First-principles data

## 4H-silicon carbide, interstitial O atom adjacent to Ga incorporated on the Si sublattice, 4H polytype, charge +1, Cs symmetry, local vibrational mode: the 2nd highest of 3, mostly of atoms other than the defect's O
RPBE at r2SCAN's lattice results
remark: may lie within the host's longitudinal optical band
harmonic wavenumber: 973 cm-1

## rock salt ZnO with Mg on 16.7% of the cation sites, stress-free, one quasi-random Zn40Mg8O48 cell
DFT (r2SCAN) results
remark: the same calculation in r2SCAN+rVV10 missed its lab check
energy relative to the wurtzite phase: 136.3 meV per formula unit

## 2H-tungsten disulfide, C incorporated on the W sublattice, chemical potentials referenced to the elemental phases
hybrid DFT (HSE06) results
remark: a hybrid suits this metal reservoir poorly; not checked against measurements
formation energy with Fermi level in mid gap: 8.00 eV
most stable charge with Fermi level in mid gap: -1 e
formation energy with Fermi level at valence band top (charge 0): 8.22 eV
formation energy with Fermi level at valence band top (charge -1): 8.79 eV
formation energy with Fermi level at valence band top (charge -2): 10.08 eV

## polar orthorhombic (Pca21) HfO2 with uncompensated vacancies on 1.56% of the O sites, (001) film at +2% biaxial strain, Hf32O63 cell, lowest unconstrained path found for polarization reversal in 32 formula units
DFT-PBEsol results
remark: not checked against measurements; the path passes a structure below both polar states; the saddle is unconfirmed; its saddle is one of uniform reversal; a path that begins at a vacancy wasn't tried
switching barrier: 27.5 meV per formula unit

## SrSnO3 (perovskite), (001) epitaxial film at a biaxial misfit strain of -3%, I4/mcm phase
DFT-PBEsol results
remark: not checked against measurements; its symmetry isn't settled
calculated band gap: 2.23 eV

## metal-ferroelectric-metal stack of (001)-oriented P4mm KNbO3 and V(001) electrodes at zero bias, 17 cation planes thick, ending in NbO2, bcc V strained to fit the film, abrupt single-domain model, planes counted from the interface that the polarization points away from
r2SCAN+rVV10 results
remark: not checked against measurements; the electrode is strained by up to 5.8%
out-of-plane polar cation-anion offset in cation plane 13: 0.12 Å
out-of-plane polar cation-anion offset in cation plane 14: 0.07 Å
out-of-plane polar cation-anion offset in cation plane 15: 0.10 Å
out-of-plane polar cation-anion offset in cation plane 16: 0.05 Å
out-of-plane polar cation-anion offset in cation plane 17: 0.03 Å

## monoclinic ZrO2 [P21/c], vacancy of Zr, net spin 0 μB at charge 0 and 1 μB at charge -1
HISS results
remark: a lower electronic state was found; one vibration describes it poorly; such values missed their lab check
Huang Rhys factor (charge 0, from the geometry of charge -1): 35
effective phonon energy (charge 0, along the 0/-1 configuration coordinate): 80 meV
effective phonon energy (charge -1, along the 0/-1 configuration coordinate): 33 meV

## amorphous InGaO_x (In/Ga = 2/1), O atom (bonded to 2 In and 1 Ga; 2.96 Å from the defect) at interstitial H (charge +1; as a hydroxyl; nearest metals Ga at 2.3 Å, Ga at 2.5 Å, In at 2.7 Å, In at 3.1 Å and In at 3.3 Å)
HSE06 on r2SCAN geometries results
remark: such values missed their lab check; a learned potential made the glass; includes a lasting rearrangement of the glass
quadrupole coupling C_Q of ¹⁷O: 5.34 MHz

## NH3 adsorbed on α-cristobalite SiO2(101) with 4.9 single silanols per nm², coverage 0.61 per nm², intact
CCSD(T)-corrected RPA+rSE//r2SCAN+rVV10 results
remark: this method missed its lab check
adsorption energy (negative if bound): -0.65 eV

## gas-phase dissociation Ir(hfac)(cod) → Ir(hfac) + cod, cod: 1,5-cyclooctadiene, hfac: hexafluoroacetylacetonato
r2SCAN-D4//ωB97X-D3(BJ) results
remark: not checked against measurements
bond dissociation energy at 0 K: 5.29 eV

## gas-phase dissociative electron attachment e⁻ + AlH3(NCMe) → AlH2(NCMe)⁻ + H, NCMe: acetonitrile
PBE0-D3(BJ)//ωB97X-D3(BJ) results
remark: not checked against measurements
thermochemical threshold energy at 0 K: 2.48 eV

## gaseous Ta(NtBu)⁻, triplet, anion of: (tert-butylimido)tantalum
ωB97M-V//ωB97X-D3(BJ) results
remark: the singlet is spin-contaminated, so the true gap is probably about twice this
electronic energy of the singlet relative to the triplet: 0.35 eV